| Crystal | Symmetry | System | Method | Workfunction [eV] |
|---|---|---|---|---|
| (110)-oriented Pd2RhTe2Se surface | Pnma, no. 62 | - | DFT (PBEsol) | 4.69 |
| (110)-oriented Ti2IrO6 surface | P4_2/mnm, no. 136 | - | DFT (r2SCAN) | 6.20 |
| (10-11)-oriented PtZn3 surface | P6_3/mmc, no. 194 | - | DFT (r2SCAN) | 4.28 |
| PtGa | P213 | (210) surface | DFT (r2SCAN) | 4.85 |
| BaCuSb | P63/mmc | (10-12) surface | DFT (r2SCAN) | 3.03 |
| LiRuZnSb | F-43m | (110) surface | r2SCAN+rVV10 | 4.35 |
| (001)-oriented LuNiSi2 surface | Cmcm, no. 63 | spin polarization neglected | DFT (r2SCAN) | 4.27 |
| LiTaIr2 | Fm-3m | (331) surface | DFT (r2SCAN) | 4.19 |
| (11-26)-oriented Zr2WRe3 surface | R-3, no. 148 | - | DFT (r2SCAN) | 3.99 |
| Pd3Ge | Pnma | (011) surface | DFT (r2SCAN) | 4.75 |
| (210)-oriented TaNiP surface | Pnma, no. 62 | spin polarization neglected | DFT (r2SCAN) | 4.43 |
| Ni2HfGa | Fm-3m | (331) surface, no spin | DFT (r2SCAN) | 4.39 |
| (0001)-oriented NaTiW3Si8N16 surface | P-6m2, no. 187 | - | DFT (r2SCAN) | 1.71 |
| (116)-oriented CaMnPt6Al2 surface | I4/mmm, no. 139 | - | DFT (r2SCAN) | 4.23 |
| (110)-oriented LaGeSe surface | P4/nmm, no. 129 | - | DFT (r2SCAN) | 3.23 |
| (115)-oriented Sc2Ti5Al13 surface | P4/mmm, no. 123 | - | DFT (r2SCAN) | 4.26 |
| (10-1)-oriented Ta5AlC6 surface | C2/m, no. 12 | - | DFT (r2SCAN) | 3.51 |
| (101)-oriented PrNiRhAs2 surface | P4/nmm, no. 129 | - | DFT (r2SCAN) | 3.18 |
| (211)-oriented ZrOs surface | Pm-3m, no. 221 | - | DFT (r2SCAN) | 3.38 |
| (001)-oriented PdThOTe surface | P4/nmm, no. 129 | - | DFT (r2SCAN) | 4.34 |
| (100)-oriented LaPd2Sb2 surface | P4/nmm, no. 129 | - | DFT (r2SCAN) | 4.15 |
| (001)-oriented Zr3NbMoMnGe3 surface | Immm, no. 71 | - | DFT (r2SCAN) | 3.27 |
| (11-20)-oriented ordered Ta0.75Nb0.25N surface | P-6m2, no. 187 | - | DFT (r2SCAN) | 4.68 |
| (21-30)-oriented Ru3Ge surface | P6_3/mmc, no. 194 | - | DFT (r2SCAN) | 4.43 |